We ran r²SCAN on Al on a Hf site at the (101) twin boundary of monoclinic HfO₂ (charge -1, one solute atom per 0.82 nm²) (remark: not checked against measurements; no finite-size charge correction) and found that its segregation energy from a substitutional site in bulk HfO2 (negative if bound) (most stable site) is -0.60 eV.